Simulation summary

orthorhombic rubidium bismuth hydride Rb2BiH (space group #62) was studied in r2SCAN, where its calculated Kane energy of the transition across the least direct gap equals 1.81 eV and its calculated height of the onset of absorption above the band gap equals 0.16 eV.
Within r2SCAN, orthorhombic Li3O(NO2) (space group #38) is found to have a formation energy of -1.3 eV/atom.
cubic SrY3Pd4 intermetallic (space group #229) was studied in PBEsol, where its density equals 7.56 g/cm³ and its states at Fermi level equals 0.55 per eV per atom.
monoclinic AuBO3 (space group #12) was studied in r2SCAN, where its density equals 6.69 g/cm³, its energy above competing phases equals 183 meV/atom and its cohesive energy equals 4.79 eV/atom.
Cs2VOF5 (space group I4mm) was studied in r2SCAN, where its volume equals 20 Å³/atom.
Within r2SCAN+rVV10 with independent particles and HSE06's gap, at long wavelengths, orthorhombic K2BrClF2 (space group #63) (gap: HSE06, wavelength: 532, thickness: 500) is found to have a long-wave refractive index by independent particles of 1.56 and a long-wave birefringence by independent particles of 0.486.
Ba3Th3Sb2As4 (space group P-3m1) was studied in r2SCAN+rVV10, where its formation energy equals -1.5 eV/atom.
monoclinic holmium chromium oxide Ho2CrO6 (space group #11) was studied in HSE06 (remark: 4f levels left out), where its calculated least direct gap equals 3.28 eV.
hexagonal LaB2N3 (space group #193) was studied in PBE0, where its band gap by PBE0 equals 3.22 eV.
Within r2SCAN+rVV10, orthorhombic TiNF (space group #59) is found to have a static dielectric constant of 118.
monoclinic Cs2I5Br (space group #11) was studied in r2SCAN+rVV10, where its largest Brillouin figure n⁷p²/ρv equals 4124 10⁻⁹ m² s/kg, its change of the mean refractive index with pressure equals 103.96 10⁻³ per GPa, its largest stress-optic coefficient equals 141.22 per TPa and its largest acousto-optic figure of merit for longitudinal sound equals 512.21 10⁻¹⁵ s³/kg.
Within r2SCAN, Heusler Fe2VSi is found to have a spin polarisation of the current, negative for the minority spin of 0.0 %, a lowest plasma frequency of any direction of 3.47 eV, a highest plasma frequency of any direction of 4.38 eV, a resistivity times mean free path of 14.6 10⁻¹⁶ Ω m², a resistivity times mean free path, along the best axis of 11.4 10⁻¹⁶ Ω m² and a resistivity times mean free path, along the worst axis of 16.9 10⁻¹⁶ Ω m².